DFT results

Crystal; Symmetry; Theory; Remark; Result
K2TeBr4I2; No. 12; PBEsol; without LO-TO splitting; highest optical phonon frequency at Γ 189 1/cm
CaAg2SiSTe3; No. 8; r2SCAN; without LO-TO splitting; highest optical phonon frequency at Γ 478 1/cm
Ba2N2Cl; No. 15; r2SCAN; -; "ρ_calc 4.747 g cm⁻³; average nearest-neighbor distance ⟨dNN⟩ 2.186 angstrom; lattice parameter a 15.56 angstrom; lattice constant b 4.337 angstrom; lattice constant c 7.153 angstrom; angle between the a and c axes of the conventional cell 101.4 deg"
In2AlGa3P6; No. 1; LDA; doubtful: it includes the strain energy of another functional's geometry; formation enthalpy -0.4 eV/atom
Cu10AgAu; No. 12; PBEsol; -; V/N 12 Å3/atom
YSH; No. 194; WC; -; V/N 15 Å3/atom
Cs2NaAsBrCl5; No. 107; MACE-MPA-0 (machine-learned potential); -; "Hill-averaged shear modulus GH 10.13 GPa; isotropic Young's modulus in the Voigt–Reuss–Hill (VRH) scheme 25.26 GPa; highest zone-center phonon frequency of the computed cell 240.5 1/cm; ΔE_mix vs. Fm-3m Cs2NaAsBr6 and Fm-3m Cs2NaAsCl6 2.578 meV atom⁻¹; νH 0.246; longitudinal sound speed in the polycrystalline material 3.031 km/s"
SbTe5; P2/m; LDA; -; electronic DOS in a window of about ±0.4 eV centered on the Fermi energy 0.459 states/eV per atom
Sc2ZrN3; No. 164; PBEsol+SOC; doubtful: it includes the strain energy of another functional's geometry; formation enthalpy -2.1 eV/atom
MoCuAl4; P4/mmm; LDA; -; electronic DOS in a window of about ±0.2 eV centered on the Fermi energy 0.438 states/eV per atom
Sc2Se2Te; No. 160; HSE06; -; computed direct gap Eg,dir 1.927 eV
Cs2SrRuO6; No. 225; LDA; -; bulk modulus K 89 GPa